Simulation summary

compound; symmetry; case; theory; remark; result
Ta5WCN5; P3m1; -; LDA; -; density of states within about 0.4 eV of the Fermi energy 0.224 states/eV per atom
ThCr2Si2-type Ir2GdSi2; -; +2% biaxial strain in (001), no Poisson relaxation; rev-vdW-DF2+U+SOC; -; "density of states within about 0.4 eV of the Fermi energy 0.359 states/eV per atom; largest single-site spin moment (m_max) 6.876 μ_B; max. abs. orbital moment on a single atom 0.001 μ_B"
Ag5Au; Pmmm; -; r2SCAN; -; "density of states within about 0.4 eV of the Fermi energy 0.247 states/eV per atom; largest normal-mode wavenumber at the simulation cell's Brillouin-zone center 161.2 1/cm"
LiAu; Pmma; -; PBEsol; -; "density of states within about 0.4 eV of the Fermi energy 0.238 states/eV per atom; largest normal-mode wavenumber at the simulation cell's Brillouin-zone center 366.1 1/cm"
fluorite-type Sn2Pt; Fm-3m; -; LDA; doubtful; density of states within about 0.4 eV of the Fermi energy 0.434 states/eV per atom
Zn3Sc6Cd2Mg; Cmmm; -; r2SCAN; -; "density of states within about 0.4 eV of the Fermi energy 0.776 states/eV per atom; largest normal-mode wavenumber at the simulation cell's Brillouin-zone center 270.1 1/cm; enthalpy of mixing ΔH_mix from the P4/mmm end members MgSc2Zn and CdSc2Zn -3.904 meV per atom"
GaMo2TiC2; P6_3/mmc; -; vdW-DF3-opt1; -; density of states within about 0.4 eV of the Fermi energy 0.441 states/eV per atom
TaRbF3; Pm-3m; -; HSE06; doubtful: a missing or small moment may come from starting with too little spin, or none; density of states within about 0.4 eV of the Fermi energy 0.796 states/eV per atom
Ag4PdNiY6; C2/m; -; r2SCAN+rVV10; -; "density of states within about 0.4 eV of the Fermi energy 0.647 states/eV per atom; enthalpy of mixing ΔH_mix from the P-3m1 end members Y3PdAg2 and Y3NiAg2 -1.057 meV per atom"
Ni2PtMn; I-4m2; -; TASK; -; "density of states within about 0.4 eV of the Fermi energy 0.832 states/eV per atom; near-E_F spin polarization -64.75 %; largest single-site spin moment (m_max) 4.043 μ_B"
Ta2Nb2Pt; Cm; -; HSE06; -; "density of states within about 0.4 eV of the Fermi energy 0.622 states/eV per atom; largest normal-mode wavenumber at the simulation cell's Brillouin-zone center 242.7 1/cm"
Y3ScCu4Si4; C2/m; -; r2SCAN; -; "density of states within about 0.4 eV of the Fermi energy 0.396 states/eV per atom; largest normal-mode wavenumber at the simulation cell's Brillouin-zone center 354.2 1/cm"
RhIr2Ta3Zr6; Cmmm; (100) in-plane biaxial strain of +0.75%; SG4; -; "density of states within about 0.4 eV of the Fermi energy 0.894 states/eV per atom; ΔE vs. the undeformed cell 1.530 meV per atom; mean in-plane stress (negative in compression) 1.765 GPa"
WS2O; P6/mmm; -; SOGGA; -; "density of states within about 0.4 eV of the Fermi energy 0.370 states/eV per atom; largest normal-mode wavenumber at the simulation cell's Brillouin-zone center 610.8 1/cm"
IrSrGe3; Fmm2; -; SOGGA11; -; density of states within about 0.4 eV of the Fermi energy 0.385 states/eV per atom
Au2CuIr6Ta3; Immm; -; r2SCAN; -; "density of states within about 0.4 eV of the Fermi energy 0.552 states/eV per atom; largest normal-mode wavenumber at the simulation cell's Brillouin-zone center 200.3 1/cm; enthalpy of mixing ΔH_mix from the I4/mmm end members TaIr2Cu and TaIr2Au 0.153 meV per atom"
Pt2Pd2Zn; C2/m; -; vdW-DF2; -; density of states within about 0.4 eV of the Fermi energy 0.962 states/eV per atom
CrRh2; C2/m; -; r2SCAN; -; "density of states within about 0.4 eV of the Fermi energy 1.078 states/eV per atom; largest single-site spin moment (m_max) 2.756 μ_B"
Pb2Sn3HgTe6; Cm; -; r2SCAN+SOC; -; density of states within about 0.4 eV of the Fermi energy 0.299 states/eV per atom
NiCoTe2O2; P4mm; -; r2SCAN; -; "density of states within about 0.4 eV of the Fermi energy 0.493 states/eV per atom; near-E_F spin polarization 15.57 %; largest single-site spin moment (m_max) 0.969 μ_B"
Co2IrNi; F222; -; HSE06; -; "density of states within about 0.4 eV of the Fermi energy 0.407 states/eV per atom; near-E_F spin polarization -43.39 %; largest single-site spin moment (m_max) 2.232 μ_B"
tetrapalladium sulfide; P-42_1c; -; optB88-vdW; -; density of states within about 0.4 eV of the Fermi energy 0.631 states/eV per atom
Ga3Au6NbTa2; Cmmm; -; HSE03; -; density of states within about 0.4 eV of the Fermi energy 0.403 states/eV per atom
Mo4Ir3Rh; I4/mmm; -; LDA; -; density of states within about 0.4 eV of the Fermi energy 0.635 states/eV per atom